Compound & Space group & System & experimental value & Theory & Remark & Effective mass of electrons [m_0] \\
\hline
C$_{4}$H$_{9}$N$_{7}$ & P2$_{1}$/m, #11 & - & - & HSE06+D3(BJ) & - & 1.87 \\
Pb2SnMg2Se5 & I4mm & - & - & PBEsol & - & 0.11 \\
corundum-type Mg$_{4}$Ta$_{2}$O$_{9}$ & - & under biaxial strain of -1.5% in the (0001) plane & - & r2SCAN & - & 1.59 \\
WOBr$_{4}$ & I4, #79 & - & - & r²SCAN+rVV10 & - & 0.94 \\
3R-Lu$_{2}$CCl$_{2}$ & - & uniaxial ε_[1$\bar{1}$00] = +2%, ε$_{⊥}$ = 0 & - & r2SCAN & doubtful & 0.51 \\
GeO & Cmce & - & - & LDA & - & 0.38 \\
CaZrSe$_{3}$ & Pnma, #62 & - & - & r2SCAN & - & 0.55 \\
TaF5 & P4/n & on the lattice of VF5 & - & TASK & - & 3.15 \\
ZrMo2O8 & P-3m1 & +2% uniaxial strain along [1-100] & - & r²SCAN+D3(BJ) & doubtful: it relaxed to a cell whose proportions differ from the given one's by over 8% & 0.88 \\
MgAg$_{2}$HfSe$_{4}$ & I$\bar{4}$, #82 & - & - & r²SCAN+D3(BJ) & - & 0.66 \\
Xe & P6$_{3}$/mmc, #194 & external pressure of 4 GPa & - & PBEsol+D3(BJ) & - & 0.46 \\
ZrOs$_{2}$Sn & Fm$\bar{3}$m, #225 & - & - & r²SCAN+SOC & - & 0.87 \\
LiCN & Pnma, #62 & - & - & PBEsol & - & 1.35 \\
Kr & P6$_{3}$/mmc, #194 & - & Kr (solid, Fm-3m): electron mass 0.5 m_e (from Wannier series of methyl iodide impurity, impurity absorption spectra) & rev-vdW-DF2 & - & 0.46 \\
Na$_{2}$PtO$_{3}$ & C2/m, #12 & - & - & PBEsol & - & 1.18 \\
Al2Si2O7 & Fd-3m & - & - & LDA & - & 0.38 \\